First-principles data

substitutional Mn (Si site) at the (111) twin boundary of NiSi in the MnP structure, 0.88 solutes per nm² of boundary by r2SCAN meta-GGA (remark: not checked against measurements; the solute's site lies off the boundary plane) => segregation energy from the same sort of site in bulk NiSi (negative if bound) (most stable site) 0.01 eV